Simulation summary

crystal & symmetry & system & method & D(E) averaged from about 0.4 eV below to about 0.4 eV above E_F [states/eV per atom] \\
\hline
TiTaIr2 & P4/mmm & niobium-on-tantalum substitution (Nb_Ta), 1 in 8 & r²SCAN & 0.505 \\